AlVO4 (No. 30), neutral v_V, 24-atom supercell | DFT-HSE06 | mean outward shift of the defect site's first shell of neighbours 0.132 Å | largest shift of a host atom 0.171 Å
ZrTi2C3 (I4/mmm), (100) surface, 9.4 Å film | DFT-r2SCAN | work function 3.47 eV
(110)-oriented Cs2RbGaF6 surface (No. 225), t_film = 9.7 Å | DFT-HSE06 | calculated smallest direct gap 6.906 eV
MgB2S4 (I4/m) | DFT-PBEsol (remark: without LO-TO splitting) | highest zone-center phonon frequency 792 cm-1
La2CoIr5Rh4 (No. 71) | MACE-MPA-0 (machine-learned potential) | highest zone-centre vibration of the computed cell 220.7 cm⁻¹
Lu3Te2SeH3 (R32) | r²SCAN+rVV10 | hole mass (harmonic mean over directions) 0.195 m_e
W2MoSe2S2Te2 (Cm) | r²SCAN+D3(BJ) (remark: doubtful) | mean electron effective mass 0.63 m_e
NpOS (No. 129) | DFT-HSE06 (remark: doubtful) | density of states within about 0.4 eV of the Fermi level 0.569 states/eV per atom | spin polarisation near the Fermi level 99.90 %
PrCd2, (10-10) slab, thickness of about 9 Å, with substitution of the outermost Cd by Li | DFT-PBEsol | work function 3.46 eV
Ca4PBr5 (C2/m), Ge substituting for P, 1 in 4 | r²SCAN+D3(BJ) (remark: doubtful) | calculated widest gap near the Fermi level 0.990 eV
HfZrTi2S8 (No. 12) | rVV10 (remark: doubtful: the gap is so narrow that the bands may be inverted) | mean electron effective mass 0.57 m_e
Ga4AlN2As3 (R3m) | DFT-PBEsol | lattice constant a 3.657 Å | lattice constant c 45.61 Å | density 5.267 g/cm³ | mean distance to the nearest neighbour 2.168 Å | shortest distance between two atoms 1.939 Å
InGa3PSb3 (No. 160) | DFT-r2SCAN | lattice constant a 8.572 Å | lattice constant c 10.55 Å
(101)-oriented SrNi4In2 surface (No. 140), t_film = 11.0 Å | DFT-HSE06 | work function 3.40 eV
AgCuCdSiS4 (I-4), Sb substituting for Cd, 1 in 4 | DFT-r2SCAN | net spin moment of the cell 1 μB | largest spin moment on one atom 0.356 μB
MnCoSn4 (No. 97) | PBEsol+DMFT | largest lasting moment of a d shell in the paramagnet 2.261 μB | largest instantaneous moment of a d shell 2.773 μB